Calculated properties

r²SCAN-D4//ωB97X-D3(BJ) run on the gas-phase dissociative ionization e⁻ + AlH3(AsH3) → AlH3⁺ + AsH3 + 2 e⁻ (remark: not checked against measurements) finished: thermodynamic threshold (T = 0 K) = 10.67 eV
PBE0-D3(BJ)//ωB97X-D3(BJ) run on the gas-phase dissociative ionization e⁻ + GeH3(NEtMe) → GeH2(NEtMe)⁺ + H + 2 e⁻ (remark: not checked against measurements) finished: thermodynamic threshold (T = 0 K) = 9.60 eV
B2GP-PLYP-D3(BJ)//ωB97X-D3(BJ) run on dissociative ionization of gaseous FeCl2(CO)2 to FeCl2(CO)⁺ + CO + 2e⁻ by electron impact (remark: not checked against measurements) finished: thermodynamic threshold (T = 0 K) = 10.07 eV
ωB97M-V//ωB97X-D3(BJ) run on gas-phase dissociative electron attachment e⁻ + AlMe2(PH3) → AlMe2⁻ + PH3 (remark: not checked against measurements) finished: thermodynamic threshold (T = 0 K) = -0.60 eV
CCSD(T)//ωB97X-D3(BJ) run on dissociative ionization of gaseous Rh(NH2)2 to Rh(NH2)⁺ + NH2 + 2e⁻ by electron impact (remark: not checked against measurements) finished: thermodynamic threshold (T = 0 K) = 10.52 eV
PBE0-D3(BJ)//ωB97X-D3(BJ) run on electron-attachment-induced fragmentation of vapor-phase SO2Cl into SOCl⁻ and neutral O (remark: not checked against measurements; a ground state's spin is unsure) finished: thermodynamic threshold (T = 0 K) = 1.89 eV
r²SCAN-D4//ωB97X-D3(BJ) run on the gas-phase dissociative ionization e⁻ + RuCpMe(CO) → RuCpMe + CO⁺ + 2 e⁻ (remark: not checked against measurements) finished: thermodynamic threshold (T = 0 K) = 16.13 eV
ωB97M-V//ωB97X-D3(BJ) run on gas-phase dissociative ionization e⁻ + Al(tBu)2 → Al(tBu) + tBu⁺ + 2 e⁻ (remark: not checked against measurements) finished: thermodynamic threshold (T = 0 K) = 7.84 eV
r²SCAN-D4//ωB97X-D3(BJ) run on IrF2(NH2)⁺ formation from gas-phase IrF3(NH2) (e⁻ + IrF3(NH2) → IrF2(NH2)⁺ + F + 2e⁻) (remark: not checked against measurements) finished: thermodynamic threshold (T = 0 K) = 12.72 eV
PBE0-D3(BJ)//ωB97X-D3(BJ) run on gas-phase dissociative ionization e⁻ + PH2(OiPr) → PH2⁺ + OiPr + 2 e⁻ (remark: not checked against measurements) finished: thermodynamic threshold (T = 0 K) = 13.22 eV
r²SCAN-D4//ωB97X-D3(BJ) run on TaCl3I⁺ formation from gas-phase TaCl4I (e⁻ + TaCl4I → TaCl3I⁺ + Cl + 2e⁻) (remark: not checked against measurements) finished: thermodynamic threshold (T = 0 K) = 10.59 eV
r²SCAN-D4//ωB97X-D3(BJ) run on gas-phase dissociative electron attachment e⁻ + AsMe2 → AsMe⁻ + CH3 (remark: not checked against measurements) finished: thermodynamic threshold (T = 0 K) = 1.70 eV